Task: estimate the hybrid DFT (HSE06) result for La substituting for Sr (site 2 of 2) in Sr3ScTi2O9 (P-3m1) (1 in 6).
Answer: ΔE_sub -4.20 eV

Task: estimate the DFT (r2SCAN) result for SnGe3Se8 (C2, no. 5).
Answer: bulk elastic modulus 18 GPa

Task: estimate the DFT-PBEsol result for a (100) slab of MgAgCu2 (I-4m2, no. 119) (5.8 Å thick film).
Answer: calculated energy band gap 0.00 eV

Task: estimate the MGGAC result for a (100) slab of ZrTa2C (Cmmm, no. 65) (7.2 Å thick film).
Answer: DOS within ~0.2 eV of EF 0.761 states/eV per atom

Q: What does N12 give for neutral interstitial B (B(i)) in MgGa5 (C2/m, no. 12) (Mg-rich limit, 36-atom supercell) (remark: doubtful: it includes the strain energy of another functional's geometry)?
A: The formation energy E_f is 1.46 eV.

Task: estimate the SOGGA11 result for In2SnO5 (Cmcm, no. 63).
Answer: calculated max. energy gap near EF 2.342 eV and calculated gap between the highest occupied and lowest unoccupied levels 2.342 eV

Q: What does SCAN give for YbPd2 (Fd-3m, no. 227)?
A: The mean atomic volume is 17.6 A^3/atom.

Task: estimate the DFT (r2SCAN) result for a Fe substitutional on Ca (Fe(Ca)) in scheelite-type CaMoO4 (I4_1/a, no. 88) (on 1 of 4 sublattice sites).
Answer: ΔE_sub 5.94 eV